First-principles data

* GdxBi1−xVO4 (x = 0.875) (I41/amd), random solid solution: r²SCAN mean sizes of spin moments in atomic spheres (Gd) 6.88 μB
* vacancy-ordered double perovskite Cs2TeCl6, (110) facet, outermost layer a half layer of Cl, subsurface Cs2TeCl2: r2SCAN+rVV10 surface energy 0.20 J/m2
* Na2Li(NH2)3 (P42/m), substitutional C on the N site (C(N)), Wyckoff position 8k (0.2, 0.72, 0.34), in equilibrium with the host's decomposition products: r2SCAN with HSE06 band edges formation energy with Fermi level at valence band top (charge +1) 0.90 eV, formation energy with Fermi level at valence band top (charge 0) 2.40 eV, formation energy with Fermi level at valence band top (charge -1) 5.33 eV
* Ba6Ga5N (R-3c), (10-11) facet, outermost layer Ba (out of Ba2Ga), subsurface Ba and N: r²SCAN work function 2.39 eV
* YCuSe2 (C2/m), interstitial Y (Y(i)), at the chemical potential limit most favorable to the defect: r2SCAN with HSE06 band edges (remark: further charges may be stable) formation energy with Fermi level in mid gap 3.55 eV
* RbBS3 (P21/c), substitutional P on the S site (P(S)), 4e site (0.43, 0.68, 0.67): HSE transition level above valence band (+1/0) 0.95 eV, transition level below conduction band (+1/0) 2.52 eV, transition level above valence band (0/-1) 1.33 eV, transition level below conduction band (0/-1) 2.14 eV
* Sr2FeO3F (P4/nmm), (100) facet, outermost layer Sr2FeO3F, subsurface Sr2FeO3F: r2SCAN+U surface energy 0.92 J/m2
* Fe2Al3 (I4/mmm), (103) facet, outermost layer a half layer of Al, subsurface Fe: r²SCAN moment within spheres of topmost atoms (Fe) 2.65 μB
* cubic Y2O3 (Ia-3), substitutional F on the O site paired with substitutional Ge on the Y site (F(O)–Ge(Y)): PBE0 (remark: some electrons of F_O–Ge_Y(-4) may be the host's own; the host may rearrange around F_O–Ge_Y(-4)) transition level above valence band (-2/-4) 5.90 eV
* β-Ga2O3 (C2/m), Sn on Ga's site next to a vacancy of Ga: r²SCAN (remark: Sn_Ga–v_Ga can rearrange into a lower defect) transition level above valence band (0/-2) 0.92 eV
* antiperovskite Mn3AgN (Pm-3m), (111) surface, ending in half a plane of N over Mn3Ag: r²SCAN tensile surface stress averaged over directions -0.1 N/m
* monazite-type LaVO4, (001) facet, outermost layer O, subsurface 2 O, from the bulk band edges: HSE ionization energy 8.53 eV